First-principles data

## single adatom of Ru at a step of type A (square microfacet) on Ru(0001), its edge row having Ta in every third site
DFT-PBEsol results
remark: the added element's arrangement is assumed
step attachment energy at the ascending step edge, relative to the terrace (negative if bound to the step): -1.304 eV

## one adsorbed Mo atom at a step along the close-packed direction of Mo(110) with an alternating Mo–Ni edge
RPBE results
remark: the adatom is metastable, as it's lower once it enters or rearranges the surface; the added element's arrangement is assumed
step attachment energy at the ascending step edge, relative to the terrace (negative if bound to the step): -0.509 eV

## Au/Au(111), single adatom at an A-type step
RPBE results
step attachment energy at the ascending step edge, relative to the terrace (negative if bound to the step): -0.517 eV

## a single Cu adatom at a B step (with a triangular microfacet) of Rh(111)
DFT-PBEsol results
step attachment energy at the ascending step edge, relative to the terrace (negative if bound to the step): -0.721 eV

## single Cu atom adsorbed at the B step edge (triangular microfacet) of Al(111)
RPBE results
step attachment energy at the ascending step edge, relative to the terrace (negative if bound to the step): -0.739 eV

## single Ir atom adsorbed at the B step edge (triangular microfacet) of Cu(111)
r2SCAN+rVV10 results
remark: the adatom is metastable, as it's lower once it enters or rearranges the surface
step attachment energy at the ascending step edge, relative to the terrace (negative if bound to the step): -1.274 eV

## a single Ir adatom at an A step (with a square microfacet), with Ni in every second site of its edge, of Ir(111)
DFT-PBEsol results
remark: the adatom is metastable, as it's lower once it enters or rearranges the surface; the added element's arrangement is assumed
step attachment energy at the ascending step edge, relative to the terrace (negative if bound to the step): -1.339 eV

## homoepitaxial W adatom at a close-packed step on W(110)
DFT-PBEsol results
step attachment energy at the ascending step edge, relative to the terrace (negative if bound to the step): -0.618 eV